crystal, case, theory, remark, transition-state energy (relative to the separated reactants) [eV], activation barrier (from the adsorbed state) [eV]
bare TiN(100), "reaction [C6H13S]* + Ru(EtCp)2 → EtCp* + [C6H13S]Ru(EtCp) (Ru(EtCp)2 = bis(ethylcyclopentadienyl)ruthenium) at a full inhibitor layer of hexanethiol (bound by HexSH → C6H13S* + ½ H2; 5.6 per nm²), 1.78 nm² cell", rev-vdW-DF2//r2SCAN+rVV10, "not checked against measurements; a surface atom is drawn up, over an unknown barrier; from a constrained structure, not a true saddle; its electronic state is in doubt", 10.60, 11.02